HSEsol+SOC predicts that Pb2Y (space group Cmcm) (+1.5% biaxial strain in the (100) plane, other dimensions held) has a density of states within about 0.2 eV of the Fermi level of 0.483 states/eV per atom, an energy relative to the unstrained cell of 4.867 meV/atom and a mean in-plane stress, positive in tension of 1.815 GPa.
LDA gives TaNi6In (space group P-6m2) a density of states within about 0.2 eV of the Fermi level of 0.443 states/eV per atom.
rSCAN gives ZnAgCdPt (space group P4mm) (on the lattice of PtAuAgZn) a density of states within about 0.2 eV of the Fermi level of 0.291 states/eV per atom.
HISS gives CuCd2Ti6 (space group Fmmm) (+0.75% uniaxial strain along [010]) a density of states within about 0.2 eV of the Fermi level of 0.305 states/eV per atom.
SOGGA predicts that Mo2Si3C5 (space group R3m) has a density of states within about 0.2 eV of the Fermi level of 0.358 states/eV per atom.
HISS predicts that SnPdAg2 (space group Amm2) (on the lattice of Ag2InSn) has a density of states within about 0.2 eV of the Fermi level of 0.243 states/eV per atom and a mean Fermi velocity of 7.942 10⁵ m/s.
MS-B86bl predicts that Ge5Si2C (space group Cmm2) has a density of states within about 0.2 eV of the Fermi level of 0.057 states/eV per atom.
LDA predicts that Cu5Ag (space group R32) (on the lattice of RhCu5) has a density of states within about 0.2 eV of the Fermi level of 0.320 states/eV per atom.